First-principles data

hexagonal hafnium diboride, +2% uniaxial strain along [1-100]; SOGGA; N(E) within ~0.2 eV of E_F: 0.098 states/eV per atom; total energy per atom referenced to zero strain: 6.868 meV atom⁻¹; uniaxial tensile stress (negative in compression): 11.26 GPa
Pt2Ag3 in Immm; DFT (PBEsol); N(E) within ~0.2 eV of E_F: 0.457 states/eV per atom
Sr2CuGa3 in P-6m2, hexagonal; hybrid DFT (HSE06); N(E) within ~0.2 eV of E_F: 0.577 states/eV per atom
CoAlSi in P2_1/m, monoclinic, at 3 GPa; hybrid DFT (HSE06); N(E) within ~0.2 eV of E_F: 0.352 states/eV per atom
TaNbSiC3 in P3m1, trigonal; SCAN+rVV10; N(E) within ~0.2 eV of E_F: 0.441 states/eV per atom
rutile ruthenium dioxide, +3% biaxial strain in the (110) plane, other dimensions held; MS1; N(E) within ~0.2 eV of E_F: 0.434 states/eV per atom; total energy per atom referenced to zero strain: 38.17 meV atom⁻¹; average in-plane stress (tensile positive): 18.72 GPa
PtAg3 in Pm-3m, cubic; r2SCAN+SOC; N(E) within ~0.2 eV of E_F: 0.304 states/eV per atom; average electron speed at the Fermi level: 8.924 10⁵ m/s
Ag2Te2Se in C2/m, monoclinic, +2.4% shear strain between [100] and [010]; DFT (r2SCAN); N(E) within ~0.2 eV of E_F: 0.535 states/eV per atom; total energy per atom referenced to zero strain: 0.181 meV atom⁻¹; shear stress τ: 0.105 GPa
Ta2PtAl3 in P3m1, trigonal; BLYP; N(E) within ~0.2 eV of E_F: 0.754 states/eV per atom
Ca3La2 in R-3m, at 8 GPa; DFT-LDA; N(E) within ~0.2 eV of E_F: 1.405 states/eV per atom
Pd4InGaAl4 in C2/m, monoclinic; hybrid DFT (HSE06); N(E) within ~0.2 eV of E_F: 0.217 states/eV per atom
Mg4AgAl in I422; SCAN; N(E) within ~0.2 eV of E_F: 0.350 states/eV per atom
CaLaAuCu in Amm2, orthorhombic, on the lattice of CaLaPdCu; HSE12s; N(E) within ~0.2 eV of E_F: 0.641 states/eV per atom; average electron speed at the Fermi level: 3.599 10⁵ m/s
ZrAl3-type Pd3In in I4/mmm, tetragonal, +2% biaxial strain in the (100) plane, other dimensions held; hybrid DFT (HSE06); N(E) within ~0.2 eV of E_F: 0.142 states/eV per atom; total energy per atom referenced to zero strain: 12.67 meV atom⁻¹; average in-plane stress (tensile positive): 5.977 GPa
CrB-type vanadium monoboride, -2.4% uniaxial strain along [010]; AM05; N(E) within ~0.2 eV of E_F: 0.290 states/eV per atom; average electron speed at the Fermi level: 3.968 10⁵ m/s; total energy per atom referenced to zero strain: 11.17 meV atom⁻¹; uniaxial tensile stress (negative in compression): -17.03 GPa
Sn3Ge4C in P3m1, trigonal, -1% uniaxial strain along [0001]; DFT (PBEsol); N(E) within ~0.2 eV of E_F: 0.127 states/eV per atom; total energy per atom referenced to zero strain: 1.022 meV atom⁻¹; uniaxial tensile stress (negative in compression): -1.390 GPa
Y4CNS2 in P2/m; BEEF-vdW; N(E) within ~0.2 eV of E_F: 0.233 states/eV per atom
ordered PdGe0.2Si0.8 in P4/mmm, tetragonal, on the lattice of Ru5GeSi4; DFT-LDA (remark: doubtful); N(E) within ~0.2 eV of E_F: 0.314 states/eV per atom
AgHgSbO4 in I-4; TM; N(E) within ~0.2 eV of E_F: 0.143 states/eV per atom
Co2N in Pnnm; BLYP; N(E) within ~0.2 eV of E_F: 0.848 states/eV per atom
LiAg3 in Pm-3m, cubic; DFT (r2SCAN) (remark: doubtful); N(E) within ~0.2 eV of E_F: 0.323 states/eV per atom; average electron speed at the Fermi level: 10.10 10⁵ m/s
hafnium monosilicide in Cmcm, orthorhombic; hybrid DFT (HSE06); N(E) within ~0.2 eV of E_F: 0.185 states/eV per atom; average electron speed at the Fermi level: 6.452 10⁵ m/s
Co2Al3 in P-3m1; DFT (PBEsol); N(E) within ~0.2 eV of E_F: 0.781 states/eV per atom; Voigt–Reuss–Hill shear modulus: 84.79 GPa; Hill Young's modulus E_H: 214.0 GPa; second-order elastic constant C11: 259.4 GPa; second-order elastic constant C12: 107.2 GPa; second-order elastic constant C13: 76.37 GPa
MoCu3 in Fm-3m, cubic; hybrid DFT (HSE06); N(E) within ~0.2 eV of E_F: 0.549 states/eV per atom; average electron speed at the Fermi level: 3.906 10⁵ m/s